DFT results

crystal	case	method	remark	0 K thermochemical threshold energy [eV]
electron-impact production of F⁺ from gaseous AsF with neutral As and 2 free electrons in the final state	-	CCSD(T)//ωB97X-D3(BJ)	not checked against measurements	21.43
BiF⁺ + O + 2e⁻ channel in electron ionization of gaseous BiOF	-	CCSD(T)//ωB97X-D3(BJ)	not checked against measurements	12.04
gas-phase dissociative electron attachment e⁻ + MnMe(CO)3 → Mn(CO)3⁻ + CH3	-	B2GP-PLYP-D3(BJ)//ωB97X-D3(BJ)	not checked against measurements; the double hybrid and the other functionals disagree; a ground state's spin is unsure	2.35
the gas-phase dissociative electron attachment e⁻ + RhF2(NH2) → RhF(NH2) + F⁻	-	PBE0-D3(BJ)//ωB97X-D3(BJ)	not checked against measurements; a ground state's spin is unsure	0.20
gas-phase dissociative ionization e⁻ + MoCp(NH2) → MoCp + NH2⁺ + 2 e⁻	-	CCSD(T)//ωB97X-D3(BJ)	not checked against measurements	15.51
the gas-phase dissociative ionization e⁻ + SOF → SF + O⁺ + 2 e⁻	-	CCSD(T)//ωB97X-D3(BJ)	not checked against measurements	18.79
gas-phase dissociative electron attachment e⁻ + InH2(NMe2) → InH2 + NMe2⁻	-	PBE0-D3(BJ)//ωB97X-D3(BJ)	not checked against measurements	2.16
the gas-phase dissociative electron attachment e⁻ + SiClBr3 → SiBr3 + Cl⁻	-	ωB97M-V//ωB97X-D3(BJ)	not checked against measurements	0.98
gas-phase dissociative electron attachment e⁻ + SnHMe2 → SnHMe + CH3⁻	-	B2GP-PLYP-D3(BJ)//ωB97X-D3(BJ)	not checked against measurements	1.69
non-resonant production of the Fe⁺/I⁻ ion pair by electron impact on gaseous FeI	-	ωB97M-V//ωB97X-D3(BJ)	not checked against measurements; a ground state's spin is unsure	7.08
the gas-phase ion-pair formation e⁻ + W(CO)2(NH3) → W(CO)(NH3)⁻ + CO⁺ + e⁻	-	PBE0-D3(BJ)//ωB97X-D3(BJ)	not checked against measurements	15.76
the gas-phase dissociative ionization e⁻ + TeCl(NHMe) → Te(NHMe) + Cl⁺ + 2 e⁻	-	PBE0-D3(BJ)//ωB97X-D3(BJ)	not checked against measurements	15.75
the gas-phase dissociative ionization e⁻ + Mo(EtCp)(CO)2(NO) → Mo(CO)2(NO) + EtCp⁺ + 2 e⁻	-	B2GP-PLYP-D3(BJ)//ωB97X-D3(BJ)	not checked against measurements; the double hybrid and the other functionals disagree; spin-contaminated; a ground state's spin is unsure	13.89
gas-phase negative ion formation via e⁻ + WSCl → WCl⁻ + S	-	r2SCAN-D4//ωB97X-D3(BJ)	not checked against measurements	4.38
electron-impact production of F⁺ from gaseous BF with neutral B and 2 free electrons in the final state	-	ωB97M-V//ωB97X-D3(BJ)	not checked against measurements	25.31
gas-phase dissociative ionization e⁻ + Cu(acac)(C2H4) → Cu(acac)⁺ + C2H4 + 2 e⁻	acac: acetylacetonato	ωB97M-V//ωB97X-D3(BJ)	not checked against measurements; the double hybrid and the other functionals disagree	9.23
the gas-phase dissociative ionization e⁻ + CoCp(N2) → Co(N2) + Cp⁺ + 2 e⁻	-	PBE0-D3(BJ)//ωB97X-D3(BJ)	not checked against measurements; a ground state's spin is unsure	11.94
the gas-phase dissociative electron attachment e⁻ + MoO2Cl2(NMe3) → MoOCl2(NMe3) + O⁻	-	B2GP-PLYP-D3(BJ)//ωB97X-D3(BJ)	not checked against measurements; a ground state's spin is unsure	4.58
Cl⁺ fragment ion production via e⁻ + HfF2Cl → HfF2 + Cl⁺ + 2e⁻ in the gas phase	-	B2GP-PLYP-D3(BJ)//ωB97X-D3(BJ)	not checked against measurements; the spin-orbit correction may lower a closed shell slightly too much	17.98
the gas-phase dissociative electron attachment e⁻ + TiHCl3 → TiCl3⁻ + H	-	r2SCAN-D4//ωB97X-D3(BJ)	not checked against measurements	0.43
InH2(PH3)⁺ + H + 2e⁻ channel in electron ionization of gaseous InH3(PH3)	-	PBE0-D3(BJ)//ωB97X-D3(BJ)	not checked against measurements	8.80
gas-phase dissociative electron attachment e⁻ + Rh(allyl)(CO) → Rh(CO) + allyl⁻	-	CCSD(T)//ωB97X-D3(BJ)	not checked against measurements	2.59
electron-impact ion-pair formation from gas-phase GeF4(PH3) giving GeF3(PH3)⁺ and F⁻	-	PBE0-D3(BJ)//ωB97X-D3(BJ)	not checked against measurements	8.82
CH2ClCH2Cl(g) + e⁻ → CH2Cl⁻(g) + CH2Cl(g)	parent molecule: 1,2-dichloroethane	CCSD(T)//ωB97X-D3(BJ)	not checked against measurements	3.04